First-principles data

amorphous multicomponent oxide with In, Ga and Zn cations in a mole ratio of 4:2:3, In atom (bonded to 5 O; to 6 O without the defect; 2.79 Å from the defect) at interstitial H (charge +1; as a hydroxyl; nearest metals Ga at 2.4 Å, In at 2.7 Å, Ga at 2.8 Å, In at 2.8 Å and In at 2.8 Å) | LAK on r2SCAN geometries (remark: such values missed their lab check, which had only other elements; a learned potential made the glass) | quadrupole coupling C_Q of ¹¹⁵In -305 MHz
the C40 TaSi2(0001) / 6.7 O atoms per nm² / C40 TaSi2(0001) junction, listed from the bottom up, close-packed rows parallel | r²SCAN (remark: an idealized interface; a lower structure may exist) | mean Bader charge of the interlayer's O atoms -1.55 e | shortest O-Si distance 1.70 Å | shortest O-Ta distance 2.01 Å
4H-SiC (P63mc) with P on 2.78% of the Si sites (1.3×10²¹ cm⁻³), periodic array of neutral dopants, site beside 4 C (quasi-cubic), at the undoped r2SCAN lattice, site symmetry 3m, no spin-orbit coupling | r²SCAN (remark: not checked against measurements; another form is close in energy, and other methods may prefer it) | dopant scattering potential for electrons (rms matrix element times cell volume, between states 0.79 Å⁻¹ apart and 0.40 eV from the band edge) 24 eV Å³
OH-covered bixbyite-type In2O3(111) with 3.4 nm⁻² bridge-bonded OH, after one-for-one Br-for-OH exchange of 2.3 OH nm⁻², A = 1.78 nm² per surface cell | r2SCAN+rVV10 | shift of the vacuum level from the unmodified surface (against the potential deep in the slab) 1.27 eV
HCl-mediated Ge–Si bond scission in the SiGe model cluster Ge(SiH3)(OH)2-SiH3 in water, 3 more waters included explicitly, 1 mol dm⁻³ etchant with its components already associated, proceeds directly with no adduct | B3LYP-D4/C-PCM (remark: this method missed its lab check; ωB97M-V's barriers for Ge and SiGe are far above those from measured etch rates) | Gibbs energy rise at 25 °C (between the two points that set ωB97M-V's barrier) 157.5 kJ/mol
additional titanium atom in the amorphous Ta36Si14N50 matrix, seeded in the largest open-volume sites and relaxed, site-averaged | PBEsol on r2SCAN geometries (remark: the same calculation in r2SCAN missed its lab check; a learned potential made the glass; the glass settled further at some sites; single hops understate the barrier to diffusion) | barrier of the easiest single hop 1.73 eV | solution energy at the easiest hop's saddle (against bulk Ti) -0.19 eV
process IrO(g) + e⁻ → Ir⁺(g) + O(g) + 2e⁻ | ωB97M-V//ωB97X-D3(BJ) (remark: not checked against measurements; a ground state's spin is unsure) | thermochemical threshold energy at 0 K 13.40 eV
clean tungsten (110) surface, (cyclopentadienyl)tris(dimethylamido)hafnium adsorbed on a full inhibitor layer of bis(dimethylamino)dimethylsilane (bound by SiMe2(NMe2)2 → SiC4H12N* + C2H6N*; 1.3 per nm²), less one molecule per cell,, surface cell area 1.48 nm², p = 10 Pa | transition-state theory on optB88-vdW//r2SCAN+rVV10 (remark: not checked against measurements; with estimated vibrations) | log10 of the equilibrium fractional coverage by the intact molecule, ignoring reactions (250 °C) -2.0
clean ruthenium (0001) surface, reaction RuCpEt(CO)2 → Ru(C5H5)Et(CO)* + CO* (RuCpEt(CO)2 = dicarbonyl(cyclopentadienyl)(ethyl)ruthenium) at a full inhibitor layer of acetic acid (bound by AcOH → C2H3O2* + ½ H2; 7.6 per nm²), less one molecule per cell,, surface cell area 1.57 nm², p = 10 Pa | transition-state theory on r2SCAN+rVV10 (remark: not checked against measurements; a structure isn't fully relaxed; from a constrained structure, not a true saddle; the final products' energy is unknown; with estimated vibrations) | log10 of the net rate per site in s⁻¹, ignoring competing reactions (150 °C) -25.9 | log10 of the net rate per site in s⁻¹, ignoring competing reactions (250 °C) -21.5 | log10 of the net rate per site in s⁻¹, ignoring competing reactions (350 °C) -18.5
gaseous pyrrolidine | B2GP-PLYP-D3(BJ)//ωB97X-D3(BJ) | vertical ionization energy 8.91 eV | adiabatic ionization energy 7.85 eV
TiN (Fm-3m), B step (close-packed, with a triangular microfacet) on the N-ended (111) surface, unreconstructed, one layer high, from the vicinal (332) surface with terraces 13.8 Å wide, second lowest-energy edge termination in PBEsol at midway chemical potentials, whose least coordinated atom is N with 2 neighbours, with 0.33 more N atoms per period than the crystal and its terraces would have | r2SCAN+rVV10 on rescaled PBEsol geometries (remark: such dipoles came out smaller than the few measured ones) | step dipole moment per period (positive if it lowers the work function) -0.141 D
clean Si(100) surface with the p(2×2) buckled-dimer reconstruction, one impact of a neutral 15 eV Ar atom, incident along the normal, aimed at a point 0.1 Å from the middle of the widest gap between the top atoms, on a line that passes 2.00 Å from Si 1.4 Å below the top and 0.10 Å from Si 2.7 Å below the top, slab at 0 K | r2SCAN molecular dynamics (remark: one trajectory, not a mean) | kinetic energy of the atoms that stay (at the run's end, after 702 fs) 4.15 eV | gain in potential energy (at the run's end, after 702 fs) 4.55 eV | energy carried off by the damping that stands for the surrounding solid (at the run's end, after 702 fs) 6.04 eV